DFT results

optB88-vdW//rev-vdW-DF2 predicts that Ru(0001): cyclo[C(CH2CH3)CH2CH2CH2CH2CH]* → cyclo[C(CH2CH3)CH2CH2CH2CHCH]* + H* (remark: not checked against measurements) has a reaction energy (each species adsorbed separately) of -0.59 eV.

HSE06 predicts that the (B(Si)–C(i)) defect complex in diamond cubic elemental silicon (Fd-3m, cubic) (q = 0, S = 1/2, approximately C_2v symmetry) has a net spin on all the B atoms of 0.00 electrons, a net spin on all the C atoms of 0.56 electrons and a net spin on all the Si atoms of 0.44 electrons.